Simulation summary

Q: What does r²SCAN+rVV10 on rescaled rev-vdW-DF2 geometries give for O in place of one Si atom 4.6 Å below the Si-terminated NiSi2(111) surface (O relaxes off the site) (remark: the same calculation in rev-vdW-DF2 missed its lab check on pure metals)?
A: The substitution energy of O for Si (O referenced to gas-phase H2O minus H2, Si to solid Si) is 1.74 eV.

Task: estimate the BEEF-vdW on rescaled rev-vdW-DF2 geometries result for Br in place of one Ta atom 3.7 Å below the N-terminated ε-TaN(10-11) surface (Br relaxes off the site) (remark: the same calculation in rev-vdW-DF2 missed its lab check on pure metals; metastable, as a structure with a displaced host atom lies over 1 eV lower).
Answer: energy to replace one tantalum atom with bromine, referred to gaseous HBr less half a molecule of H2 and to solid tantalum 8.92 eV